First-principles data

Within the study of adsorption in HSE06 (starting from r2SCAN's structures), the (1 0 0) surface of Nb4C2N [I4/mmm] is found to have a HSE06 adsorption energy of N of -2.79 eV.

Within the study of adsorption in HSE06 (starting from r2SCAN's structures), the (01-12) surface of TaHf4Sc3N8 [R-3m] is found to have a HSE06 adsorption energy of N of -0.20 eV.

The (10-10) surface of Zr15WN16 [P-3m1] was studied in the study of adsorption in HSE06 (starting from r2SCAN's structures), where its HSE06 adsorption energy of N equals -1.41 eV.